{"compound": "BSG (Si30B8O72, B:Si = 4:15)", "system": "reaction B-O + H2O → B-OH + H-O of one molecule with one B-O bond, at a representative 1.36 Å B–O bond, attacked B coordinated by 3 O, leaving O by 1 B and 1 Si, B–O–Si angle 150°", "method": "r²SCAN+rVV10", "remark": "the glass is a bond-switching model", "ZPE correction to the energy of the unreacted molecule next to the bond (relative to the free gas and bare glass) [eV]": 0.12, "zero-point energy correction to the transition-state energy relative to the free gas and the empty glass [eV]": -0.01, "zero-point energy correction to the reaction energy (relative to the free gas and the empty glass) [eV]": 0.12}
{"compound": "non-crystalline SiO2 with 4.1 surface OH groups per square nanometer", "system": "reaction O-H* + HfCl4 → O-HfCl3* + HCl at a full inhibitor layer of HCOOH (bound by HCOOH + OH* → CHO2* + H2O; 4.1 per nm²), less one molecule per cell,, lateral cell area: 1.45 nm²", "method": "r²SCAN+rVV10", "remark": "not checked against measurements; one patch of a glass that a learned potential made; the slab has a lower form", "transition-state energy referenced to the reactants at infinite separation [eV]": -0.64, "surface reaction barrier starting from the adsorbed state [eV]": 0.54, "change in transition-state energy on inhibition, inhibited minus uninhibited, most favourable site on each surface [eV]": 0.09, "ΔE, separated reactants → adsorbed products [eV]": -0.94, "reaction energy including product desorption, relative to the separated reactants [eV]": -0.48}
{"compound": "clean Cu(111)", "system": "reaction HfCp(NMe2)3 → C11H22HfN3* + H* (by C-H scission; HfCp(NMe2)3 = (cyclopentadienyl)tris(dimethylamido)hafnium) at a full inhibitor layer of methanethiol (bound by MeSH → CH3S* + ½ H2; 6.1 per nm²), lateral cell area: 1.48 nm²", "method": "r²SCAN+rVV10", "remark": "the inhibitors move aside, over an unknown barrier", "transition-state Bader charge of the reacting Cu atom [e]": 0.14, "transition-state Bader charge of the reacting C atom [e]": 0.55, "transition-state Bader charge of the reacting H atom [e]": -0.20}
{"compound": "(111)-oriented Si surface capped with Cl atoms", "system": "reaction AsH3(g) + Cl* → AsH2* + HCl(g) (exchange with a surface group; the two bonds swap partners) at a surface Si atom, periodic cell with a 1.15 nm² cross section", "method": "RPBE//r²SCAN+rVV10", "remark": "not checked against measurements", "energy change on reactant adsorption (adsorbed minus separated) [eV]": 0.07, "energy of reaction ΔE_r (reactants and products both separated) [eV]": 0.52, "reaction energy from isolated reactants to adsorbed products (before desorption) [eV]": 0.55, "desorption energy of the gas-phase product [eV]": -0.02}